Computed values

r2SCAN+rVV10 predicts that the reaction O-[C3H9Si]* + AlCl3 → O-AlCl2* + [C3H9Si]Cl at a full inhibitor layer of (dimethylamino)trimethylsilane (bound by SiMe3(NMe2) + H* → SiC3H9* + C2H7N; 2.8 per nm²), less one molecule per cell, on amorphous SiO2 with 4.1 OH per nm² (1.45 nm² cell) (remark: one patch of a glass that a learned potential made; the slab has a lower form) has a dTS(Si–Cl), reacting atoms of 2.51 Å, a dTS(Al–O), reacting atoms of 1.85 Å, a dTS(Si–O), reacting atoms of 2.15 Å and a dTS(Al–Cl), reacting atoms of 2.23 Å.